Q: What does r²SCAN+rVV10 give for Zr3IrN (Cmcm)?
A: The K0 is 188 GPa.

Task: estimate the r²SCAN+rVV10 result for HgCd4O5 (I4/m).
Answer: K0 152 GPa

Q: What does r²SCAN+U give for NiMnV4O12 (C2)?
A: The K0 is 62 GPa.

Task: estimate the DFT-r2SCAN result for Al3Si (Pm-3m).
Answer: K0 88 GPa

Q: What does DFT-r2SCAN give for Y3NiZn3Ge2 (P-62m)?
A: The K0 is 89 GPa.

Task: estimate the r²SCAN+U result for monazite LaCrO4.
Answer: K0 106 GPa

Task: estimate the r²SCAN+rVV10 result for CsNdHgTe3 (Cmcm).
Answer: K0 21 GPa

Q: What does DFT-r2SCAN give for Zr6GaC4 (Cmcm)?
A: The K0 is 175 GPa.